First-principles data

InGaZnO<sub>4</sub> in P2/m, No. 10, complex of an oxygen monovacancy and aluminum on the gallium site, cation-ordered structure, O site coordinated by 2 Ga + 2 Zn, average distance 1.99 Å, total magnetic moment 1 μB for q = +1 and 0 μB for q = 0, metastable configuration for q = +1; HISS (remark: one charge is never the lowest (negative U); the pair isn't bound at some charges; this method missed its lab check); transition level above valence band (+1/0): 2.87 eV; transition level below conduction band (+1/0): 1.17 eV
amorphous HfO<sub>2</sub> at zero adsorbate coverage, etch step (*Br)2(*O)2HfBr2 → the surface without it + HfBr4(g) (HfBr4 leaving; once the site has reacted with 4 HBr), lateral cell area of 1.19 nm²; RPBE//r²SCAN+rVV10 (remark: not checked against measurements; a lower path may exist; it's only for a move to another site; one patch of a glass that a learned potential made; other bonds change too; the saddle may be that of another motion); overall barrier (largest rise from any state to a later one, desorption included): 0.83 eV